Task: estimate the r2SCAN result for Pt2SiP6 in P2_1/c.
Answer: density 7.09 g/cm³, energy above competing phases 25 meV/atom and cohesive energy 4.59 eV/atom

Q: What does r2SCAN+rVV10 give for Th3Sb2F6 in P-62m?
A: The density is 8.11 g/cm³, the energy above competing phases is 103 meV/atom and the cohesive energy is 6.01 eV/atom.